First-principles data

We ran r2SCAN+U on Mg3Mn3V4O16 [R32] and found that its density is 3.89 g/cm³ and its energy relative to competing phases is 12 meV/atom.
When Mg9Sr10Si10 [P-4] is calculated with r2SCAN meta-GGA, the density is 2.96 g/cm³, the energy relative to competing phases is 57 meV/atom, the atomization energy per atom is 3.18 eV/atom and the electronic DOS g(EF) is 0.30 per eV per atom.
When CuNaS2 [C2/m] is calculated with r2SCAN meta-GGA, the density is 3.01 g/cm³, the energy relative to competing phases is 60 meV/atom, the atomization energy per atom is 3.33 eV/atom and the electronic DOS g(EF) is 0.17 per eV per atom.
We ran r2SCAN meta-GGA on Re5GeB2 [I4/mcm] and found that its density is 17.22 g/cm³, its energy relative to competing phases is 247 meV/atom, its atomization energy per atom is 6.71 eV/atom and its electronic DOS g(EF) is 0.57 per eV per atom.
We ran r2SCAN meta-GGA on Pt3NiBa4Si4 [R3] and found that its density is 7.45 g/cm³, its energy relative to competing phases is 10 meV/atom, its atomization energy per atom is 4.98 eV/atom and its electronic DOS g(EF) is 0.22 per eV per atom.
When Cs2NaAs [Cmcm] is calculated with r2SCAN+rVV10, the density is 3.69 g/cm³, the energy relative to competing phases is 8 meV/atom and the atomization energy per atom is 1.92 eV/atom.
When CsCl-type ruthenium monosilicide [Pm-3m] is calculated with DFT (PBEsol), the density is 8.70 g/cm³, the energy relative to competing phases is -78 meV/atom and the electronic DOS g(EF) is 0.13 per eV per atom. In experiments on it, the density is 8.5 g/cm³ (β, B2).
When Mg2Ba3K2H12 [R-3m] is calculated with r2SCAN meta-GGA, the density is 2.96 g/cm³, the energy relative to competing phases is 75 meV/atom and the atomization energy per atom is 2.49 eV/atom.
We ran r2SCAN meta-GGA on LaSr2Sb3O11 [Pn-3] and found that its density is 6.15 g/cm³, its energy relative to competing phases is 148 meV/atom and its atomization energy per atom is 5.00 eV/atom.
When Hf15Ca16TeO48 [P1] is calculated with r2SCAN meta-GGA, the density is 6.81 g/cm³, the energy relative to competing phases is 35 meV/atom and the atomization energy per atom is 6.87 eV/atom.
When Y3KTe4 [R-3m] is calculated with r2SCAN+rVV10, the density is 5.34 g/cm³, the energy relative to competing phases is 18 meV/atom, the atomization energy per atom is 4.60 eV/atom and the electronic DOS g(EF) is 0.42 per eV per atom.
We ran r2SCAN+rVV10 on PdSe2O6 [P21/c] and found that its density is 4.77 g/cm³, its energy relative to competing phases is -56 meV/atom and its atomization energy per atom is 3.72 eV/atom.
When W4K4O13 [P4/mmm] is calculated with r2SCAN meta-GGA, the density is 6.58 g/cm³, the energy relative to competing phases is 20 meV/atom, the atomization energy per atom is 5.78 eV/atom and the electronic DOS g(EF) is 0.16 per eV per atom.
When SnGe9Si6 [F-43m] is calculated with r2SCAN meta-GGA, the density is 4.37 g/cm³, the energy relative to competing phases is 40 meV/atom and the atomization energy per atom is 4.10 eV/atom.
When RbBaBiF6 [P3] is calculated with r2SCAN+U, the density is 5.84 g/cm³ and the energy relative to competing phases is 2 meV/atom.
When indium zinc sulfide [P4122] is calculated with r2SCAN+rVV10, the density is 4.68 g/cm³, the energy relative to competing phases is 63 meV/atom and the atomization energy per atom is 3.53 eV/atom. Measurements on ZnIn2S4 (layered hexagonal) find a density of 4.38 g/cm³.
When TlAgCuNa3As2 [P1] is calculated with r2SCAN meta-GGA, the density is 5.42 g/cm³, the energy relative to competing phases is 44 meV/atom, the atomization energy per atom is 2.56 eV/atom and the electronic DOS g(EF) is 0.02 per eV per atom.
When ZnInAsSe [Pmn21] is calculated with r2SCAN meta-GGA, the density is 5.41 g/cm³, the energy relative to competing phases is 32 meV/atom and the atomization energy per atom is 2.90 eV/atom.
When KGaO2 [I-42d] is calculated with r2SCAN meta-GGA, the density is 3.89 g/cm³, the energy relative to competing phases is -127 meV/atom and the atomization energy per atom is 4.39 eV/atom. Experiment gives KGaO2 (Pbca) a density of 3.78 g/cm³.
We ran r2SCAN meta-GGA on Nb2HfCa2Cs2O10 [P21/c] and found that its density is 5.64 g/cm³, its energy relative to competing phases is 11 meV/atom and its atomization energy per atom is 6.19 eV/atom.
When Ir2Os [Immm] is calculated with r2SCAN meta-GGA, the density is 22.51 g/cm³, the energy relative to competing phases is 14 meV/atom, the atomization energy per atom is 7.45 eV/atom and the electronic DOS g(EF) is 0.69 per eV per atom.
We ran r2SCAN+rVV10 on Zr6Bi6AgS19Cl5 [P21/m] and found that its density is 4.89 g/cm³, its energy relative to competing phases is 50 meV/atom and its atomization energy per atom is 4.42 eV/atom.
We ran r2SCAN meta-GGA on Co2La2Si2I [I4/mmm] and found that its density is 6.07 g/cm³, its energy relative to competing phases is 8 meV/atom, its atomization energy per atom is 4.87 eV/atom and its electronic DOS g(EF) is 0.32 per eV per atom.
We ran r2SCAN+rVV10 on AlKTe2 [Fdd2] and found that its density is 3.77 g/cm³, its energy relative to competing phases is 48 meV/atom and its atomization energy per atom is 3.32 eV/atom.